First-principles data

We ran hybrid DFT (HSE06) on S on O's site next to a vacancy of Hf in monoclinic HfO2 (P21/c) (charge -1, spin 1/2, on the O site with 3 Hf at a mean 2.08 Å, about C1 symmetry, nucleus: Hf with 6 O at 1.96 to 2.24 Å and 1 S at 2.77 Å, 2.77 Å from the atom with the most spin) (remark: this charge is never the stable one) and found that its integrated spin magnetization in the atom's Voronoi volume is 0.000 electrons and its d-orbital spin population in the atom's PAW sphere is -0.005 electrons.
We ran DD-PBE0 on HSE06 geometries on Tc substituting for Sn (Tc_{Sn}) in cassiterite (SnO₂) (charge +2, spin 1/2, about D2h symmetry, nucleus: Sn with 6 O at 2.04 to 2.14 Å, 3.21 Å from the atom with the most spin, mean of 2 alike) and found that its integrated spin magnetization in the atom's Voronoi volume is 0.017 electrons.
When Bi substituting for Si (Bi_{Si}) in α-quartz SiO₂ (P3₂21, no. 154) (charge 0, spin 1/2, about C1 symmetry, nucleus: Si with 4 O at 1.59 to 1.63 Å, 1.62 Å from the atom with the most spin) is calculated with r²SCAN on HSE06 geometries, the integrated spin magnetization in the atom's Voronoi volume is 0.001 electrons.
We ran PBEsol on HSE06 geometries on a pair made of N substituting for O and Sc substituting for Hf (N_{O}–Sc_{Hf}) in ordered Hf₀.₅Zr₀.₅O₂ (Pc, no. 7) (polar orthorhombic phase, Hf and Zr in alternate (001) planes, charge +3, spin 1/2, on the O site with 2 Hf and 1 Zr at a mean 2.11 Å, about C1 symmetry, nucleus: Hf with 6 O at 2.05 to 2.23 Å and 1 N at 2.30 Å, 2.3 Å from the atom with the most spin) and found that its integrated spin magnetization in the atom's Voronoi volume is 0.006 electrons.
We ran hybrid DFT (HSE06) on Ge on Hf's site in HfSiO4 (I41/amd) (charge +1, spin 1/2, about C1 symmetry, nucleus: Si with 4 O at 1.57 to 1.67 Å, 1.67 Å from the atom with the most spin) and found that its integrated spin magnetization in the atom's Voronoi volume is -0.013 electrons, its net s-electron spin within the atom's projector augmented-wave sphere is -0.003 electrons, its integrated p spin density inside the atomic PAW sphere is -0.009 electrons and its d-orbital spin population in the atom's PAW sphere is -0.004 electrons.
When interstitial F next to interstitial O in zinc-blende SiGe (F-43m) (an ordered alloy, charge 0, spin 1/2, about Cs symmetry, nucleus: Si with 4 Ge at 2.39 to 2.40 Å, 5.95 Å from the atom with the most spin) is calculated with PBEsol on HSE06 geometries (remark: this charge is never the stable one; sensitive to the k-mesh), the integrated spin magnetization in the atom's Voronoi volume is 0.017 electrons.
We ran r²SCAN on HSE06 geometries on Pt on a lattice site (Pt_{C}) in cubic C (Fd3̄m, no. 227) (charge -1, spin 3/2, about Td symmetry, nucleus: C with 4 C at 1.49 to 1.56 Å, 2.59 Å from the atom with the most spin, mean of 12 alike) and found that its integrated spin magnetization in the atom's Voronoi volume is 0.013 electrons.
When Si on C's site next to vanadium (V, which isn't a vacancy) on Si's site in 4H-SiC (P63mc) (4H polytype, charge -1, spin 1, on the quasi-cubic site of C and the quasi-cubic site of Si, about C3v symmetry, nucleus: Si with 4 C at 1.84 to 1.89 Å, 3.18 Å from the atom with the most spin, mean of 6 alike) is calculated with PBEsol on HSE06 geometries, the integrated spin magnetization in the atom's Voronoi volume is 0.010 electrons.
We ran hybrid DFT (HSE06) on a pair made of Cu substituting for Zn and Li substituting for Zn (Cu_{Zn}–Li_{Zn}) in wurtzite ZnO (P6₃mc, no. 186) (charge 0, spin 1, about Cs symmetry, nucleus: Cu with 4 O at 1.85 to 1.92 Å, part of the defect and with the most spin) and found that its integrated spin magnetization in the atom's Voronoi volume is 1.003 electrons, its net s-electron spin within the atom's projector augmented-wave sphere is -0.008 electrons, its integrated p spin density inside the atomic PAW sphere is 0.018 electrons and its d-orbital spin population in the atom's PAW sphere is 0.974 electrons.
When a pair made of Au on a lattice site and interstitial Na (Au_{Si}–Naᵢ) in diamond cubic Si (charge -1, spin 1/2, about C1 symmetry, nucleus: Si with 3 Si at 2.32 to 2.40 Å, 1 Au at 2.46 Å and 1 Na at 2.76 Å, 3.85 Å from the atom with the most spin) is calculated with DD-PBE0 on HSE06 geometries, the integrated spin magnetization in the atom's Voronoi volume is 0.070 electrons.
When Nb substituting for Ga (Nb_{Ga}) in alpha-GaN (charge 0, spin 1, about C3v symmetry, nucleus: Nb with 4 N at 2.06 to 2.16 Å, part of the defect and with the most spin) is calculated with DD-PBE0 on HSE06 geometries, the integrated spin magnetization in the atom's Voronoi volume is 1.488 electrons.
We ran PBEsol on HSE06 geometries on Rh on Al's site in α-Al2O3 (R-3c) (charge +2, spin 1, about C1 symmetry, nucleus: Rh with 6 O at 1.84 to 1.98 Å, part of the defect and with the most spin) and found that its integrated spin magnetization in the atom's Voronoi volume is 0.955 electrons.
We ran DD-PBE0 on HSE06 geometries on Sb substituting for Ga (Sb_{Ga}) in cubic GaP (charge -1, spin 1/2, about C3v symmetry, nucleus: P with 4 Ga at 2.36 to 2.37 Å, 3.85 Å from the atom with the most spin, mean of 3 alike) and found that its integrated spin magnetization in the atom's Voronoi volume is 0.013 electrons.
When B on Ga's site next to O on As's site in zinc-blende GaAs (F-43m) (charge 0, spin 1/2, about C3v symmetry, nucleus: Ga with 4 As at 2.46 Å, 7.62 Å from the atom with the most spin, mean of 3 alike) is calculated with hybrid DFT (HSE06) (remark: this charge is never the stable one), the integrated spin magnetization in the atom's Voronoi volume is 0.005 electrons, the net s-electron spin within the atom's projector augmented-wave sphere is 0.002 electrons, the integrated p spin density inside the atomic PAW sphere is 0.002 electrons and the d-orbital spin population in the atom's PAW sphere is 0.001 electrons.
When a pair made of Ca substituting for Al and Si substituting for Al (Ca_{Al}–Si_{Al}) in wurtzite AlN (charge +1, spin 1/2, about C1 symmetry, nucleus: Si with 4 N at 1.72 to 1.79 Å, part of the defect, 5.26 Å from the atom with the most spin) is calculated with DD-PBE0 on HSE06 geometries, the integrated spin magnetization in the atom's Voronoi volume is 0.000 electrons.
We ran PBEsol on HSE06 geometries on interstitial Rh in beta-Si3N4 (P63/m) (charge +2, spin 1/2, about Ci symmetry, nucleus: Si with 4 N at 1.70 to 1.78 Å, 2.81 Å from the atom with the most spin, mean of 2 alike) and found that its integrated spin magnetization in the atom's Voronoi volume is 0.000 electrons.
When a pair made of Y substituting for Zr and interstitial H (Y_{Zr}–Hᵢ) in tetragonal ZrSiO₄ (I4₁/amd, no. 141) (charge -1, spin 1/2, about C1 symmetry, nucleus: Zr with 8 O at 2.16 to 2.35 Å and 1 H at 2.55 Å, with the most spin) is calculated with r²SCAN on HSE06 geometries (remark: this charge is never the stable one), the integrated spin magnetization in the atom's Voronoi volume is 0.648 electrons.
We ran r²SCAN on HSE06 geometries on Ir substituting for Ti (Ir_{Ti}) in rutile TiO₂ (charge +1, spin 1, about D2h symmetry, nucleus: Ir with 6 O at 1.91 to 1.97 Å, part of the defect and with the most spin) and found that its integrated spin magnetization in the atom's Voronoi volume is 1.072 electrons.
We ran r²SCAN on HSE06 geometries on a pair made of C substituting for O and Hf substituting for Zr (C_{O}–Hf_{Zr}) in baddeleyite (ZrO₂) (charge +3, spin 1/2, on the O site with 3 Zr at a mean 2.09 Å, about C1 symmetry, nucleus: Hf with 6 O at 2.03 to 2.30 Å and 1 C at 2.46 Å, part of the defect, 2.46 Å from the atom with the most spin) and found that its integrated spin magnetization in the atom's Voronoi volume is 0.048 electrons.
We ran r²SCAN on HSE06 geometries on a pair made of Mg substituting for B and Si substituting for B (Mg_{B}–Si_{B}) in cubic BN (F4̄3m, no. 216) (charge +1, spin 1/2, about Cs symmetry, nucleus: Si with 4 N at 1.65 to 1.69 Å, part of the defect, 4.29 Å from the atom with the most spin) and found that its integrated spin magnetization in the atom's Voronoi volume is 0.001 electrons.
When Ge on La's site in hexagonal La2O3 (P-3m1) (charge 0, spin 1/2, about C3v symmetry, nucleus: La with 7 O at 2.39 to 2.74 Å, 5.78 Å from the atom with the most spin, mean of 3 alike) is calculated with DD-PBE0 on HSE06 geometries (remark: this charge is never the stable one), the integrated spin magnetization in the atom's Voronoi volume is 0.001 electrons.
When a pair made of N substituting for O and interstitial H (N_{O}–Hᵢ) in cubic Y₂O₃ (Ia3̄, no. 206) (charge -1, spin 1/2, about C1 symmetry, nucleus: Y with 5 O at 2.24 to 2.39 Å, 1 N at 2.43 Å and 1 H at 2.53 Å, with the most spin) is calculated with DD-PBE0 on HSE06 geometries (remark: this charge is never the stable one), the integrated spin magnetization in the atom's Voronoi volume is 0.160 electrons.
When Pd on In's site in bixbyite In2O3 (Ia-3) (charge 0, spin 1/2, on the In site with 6 O at a mean 2.18 Å, about Ci symmetry, nucleus: Pd with 6 O at 2.06 to 2.27 Å, part of the defect and with the most spin) is calculated with DD-PBE0 on HSE06 geometries, the integrated spin magnetization in the atom's Voronoi volume is 0.641 electrons.